DFT results

Li2AgGe (R-3m, No. 166) by DFT (r2SCAN) -> interband part of Im ε(ω) at a photon energy of 0.5 eV 30, interband part of Im ε(ω) at a photon energy of 0.75 eV 19, interband part of Im ε(ω) at a photon energy of 1 eV 18, interband part of Im ε(ω) at a photon energy of 1.25 eV 43, interband part of Im ε(ω) at a photon energy of 1.5 eV 24, interband part of Im ε(ω) at a photon energy of 2 eV 6.1
LiAcCd2O4 (Cmcm, No. 63) by r2SCAN shifted to the HSE06 gap -> n_∞ 2.08, electronic contribution to the dielectric constant 4.34, RI at 589 nm 2.15, birefringence Δn at long wavelengths 0.056, birefringence at a wavelength of 589 nm 0.069, Abbe number 21
K2MnSnF6 (R-3, No. 148) by r2SCAN+U shifted to the HSE06 gap -> photon energy at which the direct absorption coefficient reaches 1 μm⁻¹ 4.46 eV, calculated absorption threshold measured from the band-gap energy 0.35 eV, photon energy at which the direct absorption coefficient reaches 10 μm⁻¹ 4.68 eV, linear absorption coefficient (direct transitions, 589 nm) 0.00 per μm, ideal solar conversion efficiency of a 0.5 micron thick PV cell without phonon-assisted absorption 0.0 %
La2CrSbO7 (Imma) by r2SCAN+U -> Cr-site V_zz -3.34 ×10²¹ V/m², chromium electric field gradient (EFG) asymmetry parameter 0.53, magnitude of the Cr quadrupole coupling constant 12.1 MHz, max. NQR freq. (Cr) 6.34 MHz, Sb-site V_zz 11.6 ×10²¹ V/m², antimony electric field gradient (EFG) asymmetry parameter 0.19